Compound; System; Method; a [Å]; Average nearest-neighbor distance [Å]; z_max − z_min of the atomic positions [Å]; Mean interatomic distance between sulfur and its 3 nearest neighbouring atoms [Å]
ZrS2; sheet; GGA-PBE; 3.684; 2.574; 2.899; 2.574